DFT results

[rev-vdW-DF2] stannite copper cadmium tin sulfide [I4̄2m], point defect As_Sn, sublattice concentration 1/4 (remark: doubtful: it includes the strain energy of another functional's geometry): substitution energy = 1.47 eV
[r2SCAN] Ti₄As₃ [I4̄3d], point defect Zn_As, sublattice concentration 1/12: substitution energy = 1.69 eV
[PBEsol] lithium ytterbium sulfide (LiYbS₂) [R3̄m], point defect Te_S, sublattice concentration 1/14: substitution energy = 1.15 eV
[PBEsol] Ti₆Ga₂C [P6̄2m], point defect Ta_Ti (14-fold site), sublattice concentration 1/18: substitution energy = 0.29 eV
[HSE06] Ti2Co [Fd-3m], Bi substituting for Ti (6-fold site), 1 in 16: substitution energy = 0.51 eV
[r2SCAN] In7As5Sb2 [I-4m2], Pb substituting for In (site 4 of 4), 1 in 14: substitution energy = 1.24 eV
[r2SCAN] YPdZn [P31m], point defect In_Zn, sublattice concentration 1/9: substitution energy = -0.35 eV
[optB88-vdW] ordered Sn₀.₃₇₅Si₀.₆₂₅ [P4̄m2], point defect Al_Sn (site 2 of 2), sublattice concentration 1/12 (remark: doubtful: it includes the strain energy of another functional's geometry): substitution energy = -0.26 eV
[r2SCAN] SnGe₂Si₄ [C2], point defect P_Si (site 2 of 8), sublattice concentration 1/16: substitution energy = 0.51 eV
[PBEsol] rutile SnO2 [P42/mnm], Zn substituting for Sn, 1 in 8 (remark: doubtful): substitution energy = 4.92 eV
[HSE06] BaSrPtO₃ [C2/m], point defect Se_O (site 2 of 3), sublattice concentration 1/18: substitution energy = 2.48 eV
[r2SCAN] KNaGdTaO₅ [P4/nmm], point defect F_O (4-fold site), sublattice concentration 1/20: substitution energy = 1.01 eV